{"formula": "ordered Ta0.5Nb0.5C", "sg": "P-6m2", "xc": "r2SCAN+rVV10", "calculated bandgap energy [eV]": 0.00}
{"formula": "GaSb", "case": "(110) film, about 9 Å thick", "xc": "HSE06@PBE", "calculated minimum direct energy gap [eV]": 1.316}
{"formula": "zinc-blende hafnium(IV) carbide", "sg": "F-43m", "case": "(110) facet, film thickness 7.1 Å", "xc": "PET-OMAD-S+D3(BJ) (machine-learned potential)", "surface energy [J m⁻²]": 2.42, "expt.": "HfC (phase not stated): mean surface energy = 1.825 J/m² (1773 K, multiphase equilibrium)"}
{"formula": "Ni4Si3Ge", "sg": "Pm", "xc": "DFT-PBEsol", "calculated bandgap energy [eV]": 0.00}